Computed values

Calculations on monoclinic AlGa2La3Si3Sr3 in C2 with rVV10 yield a density of states within about 0.4 eV of the Fermi energy of 0.675 states/eV per atom.
With DFT (LDA), we obtain for trigonal PtS2SnTe2 in P3m1 (remark: doubtful: it relaxed to a cell whose proportions differ from the given one's by over 8%) a formation enthalpy of -0.4 eV/atom.
With DFT-PBEsol, we obtain for orthorhombic S4SnTi in P2221 an average electron effective mass of 0.65 mₑ.
With DFT-HSE06, we obtain for orthorhombic La2Pt2Zn in Immm (remark: without LO-TO splitting) a highest Γ-point phonon frequency of 167 cm^-1.
Calculations on SrPbSb2O4Cl2 in Amm2 with TM yield a V/N of 18 Å^3/atom.
With DFT-r2SCAN, we obtain for orthorhombic Ga2InNb3Ru6 in Immm a density of states within about 0.4 eV of the Fermi energy of 0.135 states/eV per atom, a highest Gamma-point phonon wavenumber of the calculated cell of 247.1 cm^-1 and a ΔH_mix relative to NbRu2Ga (Fm-3m) and NbRu2In (Fm-3m) of 9.196 meV/atom.
With DFT-PBEsol, we obtain for trigonal AlGa4Sb6Tl in P3m1 a C44 of 22.99 GPa, a ν_VRH of 0.279, a longitudinal sound speed in the polycrystalline material of 3.782 km s⁻¹, a transverse elastic wave velocity in the polycrystal of 2.095 km s⁻¹ and a θD from elastic constants of 223.8 K.
With DFT-r2SCAN, we obtain for rhombohedral Ba2CaO8Ta2 in R-3m an average electron effective mass of 0.46 mₑ.
With DFT-PBEsol, we obtain for B20 PtAl in P213 a density of states within about 0.2 eV of the Fermi energy of 0.210 states/eV per atom.
Calculations on orthorhombic Ca2PPt in Amm2 with DFT-r2SCAN yield a V/N of 23 Å^3/atom.
Calculations on SnPb3SSe3 in R3m with DFT-HSE06 (remark: doubtful) yield a harmonic mean of the directional hole effective masses of 0.096 mₑ.
Calculations on tetragonal CuPdSnZn in I-4m2 with rev-vdW-DF2 yield a density of states within about 0.2 eV of the Fermi energy of 0.329 states/eV per atom and an average electron speed at the Fermi level of 7.405 10⁵ m/s.
Calculations on tetragonal CdO in I4/m (under uniaxial strain of +2.4% in the [100] direction) with DFT-PBEsol yield a wavenumber of the lowest-lying optical phonon at the Brillouin zone centre (negative if imaginary) of 38.26 cm^-1.
Calculations on tetragonal Al3GaIn4Sb8 in I-4m2 with DFT-r2SCAN yield a harmonic mean of the directional hole effective masses of 0.094 mₑ.
With MACE-MPA-0 (machine-learned potential), we obtain for monoclinic CaClInO2 in C2/m a formation enthalpy of -2.2 eV/atom.
Calculations on orthorhombic AsGa6P5 in Pmm2 with DFT-HSE06 yield a computed bandgap of 2.1 eV.
With DFT-HSE06, we obtain for Sc3CoRuNi in I4/mmm a formation enthalpy of -0.5 eV/atom.
Calculations on tetragonal C2MoN2Nb3 in P4/mmm with DFT-HSE06 yield a density of states within about 0.2 eV of the Fermi energy of 0.424 states/eV per atom.
With PET-OMat-S (machine-learned potential), we obtain for cubic AlIrNbNi in F-43m a V/N of 15 Å^3/atom.
With DFT-PBEsol, we obtain for rhombohedral N2SiZn in R-3m a θD from elastic constants of 751.8 K.
Calculations on In2AlN3 in I-4m2 (-0.75% biaxial strain in the (001) plane) with evGW0@PBEsol yield a computed minimum direct band gap of 1.214 eV.
With DFT-r2SCAN, we obtain for AlB2-type B2Cr in P6/mmm (sheared by +2.25% between the [1-100] and [11-20] axes) a magnetization M of 0.7 μ_B/atom.
Calculations on orthorhombic CuHfNiPd in Pmmm with MS-PBEl yield a V/N of 14 Å^3/atom.
With DFT-r2SCAN, we obtain for cubic Al2OsTi in F-43m a computed bandgap of 0.5 eV.